- TaMo$_{3}$S$_{5}$Se$_{3}$ in Pm, No. 6, Cl$_{S}$ center (site 3 of 5), Cl doping level: 20%: PBE+D3(BJ) (remark: doubtful: the average over energy may be far from the value at the Fermi level itself, and can even change the other way) DOS within ~0.4 eV of E$_{F}$ 0.028 states/eV per atom
- (10$\bar{1}$0) tungsten mononitride surface in P6$_{3}$mc, No. 186, 10.0 Å thick film: LDA DOS within ~0.4 eV of E$_{F}$ 0.590 states/eV per atom